Simulation summary

We ran r2SCAN+rVV10 on layered hexagonal (held flat) Al0.75Sc0.25N with Mg on 8.33% of the cation sites and Hf on 8.33% of the cation sites (stress-free, one quasi-random Al28Sc12Hf4Mg4N48 cell) and found that its volume per cation is 22.34 Å³ and its axial ratio c/a is 1.251.

We ran RPBE//rev-vdW-DF2 on the reaction NH3* + O* → NH2* + OH* on Al/Cu-terminated η2-CuAl(001) (axes b < c < a) (remark: a lower minimum lies just before the saddle) and found that its E<sub>TS</sub> − E<sub>IS</sub>, with the reactants adsorbed separately as the initial state is 0.05 eV.

We ran r2SCAN+rVV10 on a C atom (bonded to 2 H, O and C) of intact adsorbed EtOH on HfO<sub>2</sub>(-111) (monoclinic, hydroxylated, 2.3 terminal OH + 2.3 bridging OH + 2.3 H<sub>2</sub>O per nm²) (at a coverage of 0.76/nm²) and found that its C-H bond distance is 1.09 angstrom, its C-O bond distance is 1.44 angstrom, its d(C–C) is 1.51 angstrom and its z − z(top heavy atom of the adsorbate-free surface) is 1.5 angstrom.

We ran DFT-r2SCAN on a Ga atom (bonded to 5 O; 3.87 Å from the defect) at an O vacancy (charge +2; the missing O was bonded to 3 Ga; nearest metals Ga at 2.4 Å, Ga at 2.7 Å, Ga at 2.8 Å, Ga at 3.0 Å and Ga at 3.0 Å) in Ga<sub>2</sub>O<sub>3</sub> in the amorphous state (remark: not checked against measurements; a learned potential made the glass; without the cell's charged background, about 0.2 eV higher per unit of positive charge; with the core hole its sign may differ) and found that its ΔE<sub>B</sub>(Ga 1s, initial state) with respect to the pristine-film Ga average is 0.09 eV and its initial-state ΔBE(Ga 1s) vs. the same atom without the defect is -0.07 eV.

When a •N≡Ga3 dangling bond with an added F, near the interface of Si<sub>3</sub>N<sub>4</sub> on polar-face GaN (distance from interface 2 1.1 Å, within GaN, (000-1) N-face in contact with Si<sub>3</sub>N<sub>4</sub>) is calculated with DFT-HSE06 (remark: one site in one model; the site was built around H, so may be tight; a lower structure may be missing; not checked against measurements), the F passivation (binding) energy vs. interstitial F at 4.9 Å depth in GaN, E<sub>F</sub> − E<sub>VBM</sub> = 0 in GaN, positive if bound is 1.63 eV and the dissociation energy to interstitial F 4.9 Å inside the GaN, Fermi level at the middle of the GaN band gap is 2.00 eV.

When the band of the Si-O stretch of OH bonded to Si (mixed with the bend of OH bonded to Si; motion of the slab's own bonds; 6 modes per cell) at the reacting site before the step O-H* + SiMe3(NMe2) → O-SiMe3* + HNMe2 on SiO<sub>2</sub>(101) (α-cristobalite, 4.9 single silanols/nm²) (in-plane cell area of 1.6 nm²) is calculated with DFT-PBEsol (remark: such values missed their lab check in r2SCAN+rVV10), the harmonic freq. (intensity-weighted avg.) is 906 cm-1.

We ran LC-ωPBE-D3(BJ)/SMD//B3LYP-D4 with no outer waters on the aqueous conversion of [RuO2(C2H3O2)(OH)(H2O)] (trigonal bipyramidal, triplet, ligand bound by 1 carboxyl O) to [RuO(C2H3O2)(OH)3(H2O)] (octahedral, singlet, ligand bound by 1 carboxyl O) (balanced by liquid water; ligand, in any protonation state: acetate) (remark: not checked against measurements) and found that its standard-state Gibbs free energy change (25 °C) is 39.7 kJ mol⁻¹.

We ran HSE06-D3(BJ)//r2SCAN+rVV10 on a neutral Be atom on Ga's site in H-covered GaP(001), 2×2 reconstructed (one H adsorbed on each dimer, 1.18 nm² slab cell) (remark: r2SCAN+rVV10 missed its lab check; may include the trapping of the dopant's carrier) and found that its segregation energy from the tenth atomic layer to the second atomic layer (negative if favourable) is -0.17 eV, its segregation energy from the tenth atomic layer to the fourth atomic layer (negative if favourable) is -0.15 eV, its segregation energy from the tenth atomic layer to the sixth atomic layer (negative if favourable) is 0.02 eV and its segregation energy from the tenth atomic layer to the eighth atomic layer (negative if favourable) is -0.01 eV.

When the reaction Ru(C6H6)(tmm)* → Ru(tmm)* + C6H6* on Ru(0001) precovered with 7.5 CO per nm² (1.59 nm² cell, tmm: trimethylenemethane) is calculated with harmonic transition-state theory on optB88-vdW//rev-vdW-DF2 (remark: the same calculation in rev-vdW-DF2 missed its lab check on clean surfaces' barriers; DFT didn't follow the whole path; may be too fast, as any rise to the separated fragments isn't counted), the base-10 logarithm of the forward reaction rate constant in s⁻¹ at 200 °C is 2.2, the base-10 logarithm of the forward reaction rate constant in s⁻¹ at 300 °C is 4.0 and the base-10 logarithm of the forward reaction rate constant in s⁻¹ at 400 °C is 5.3.

When the point defect Ni<sub>Zr</sub> in monoclinic ZrO<sub>2</sub> [P2<sub>1</sub>/c] (spin-polarized, total moment 2 μB at charge state +2 and 1 μB at charge state +1, not the lowest-energy structure but a metastable one at charge state +1) is calculated with DD-r2SCAN (remark: the same atoms are lower as another defect; such values missed their lab check), the vertical luminescence energy for conduction-band electron capture, initial defect charge +2 is 4.03 eV.

When H<sub>3</sub>PO<sub>4</sub> attack on a Si(OH)<sub>2</sub>F-OSi(OH)<sub>3</sub> cluster representing SiO<sub>2</sub> with Si–O bond rupture in aqueous medium (1 explicit waters beyond the reactants, c(etchant) = 1 mol/L, associative) is calculated with ωB97M-V/C-PCM//B3LYP-D4 (remark: this method missed its lab check; in ωB97M-V/SMD it lies below a neighboring minimum, so is no barrier from that side), the Gibbs free energy change at 25 °C from the separated reactants to transition state 1 (Si-O bond-forming step) is 11.3 kJ mol⁻¹.

We ran DFT-r2SCAN on an In atom (neighbours O at 2.09, 2.19, 2.21, 2.22 and 2.29 Å; H at 1.87 Å; nearest metal In at 3.02 Å; 1.87 Å from the defect) at an O vacancy with one H 2.6 Å away (charge -1; as H on metal; the missing O was bonded to 4 In; the metals nearest to the vacant site are In at 1.8 Å, In at 2.1 Å, In at 2.3 Å, In at 3.0 Å and In at 3.9 Å) in In<sub>2</sub>O<sub>3</sub> in the amorphous state (remark: such values missed their lab check, which had only other elements; a learned potential made the glass; it may ionize in a larger cell; metals trap two of the electrons, and in HSE06 such forms are almost never as stable as charge +1) and found that its ¹¹⁵In C_Q is 234 MHz and its asymmetry parameter of the nuclear quadrupole interaction is 0.12.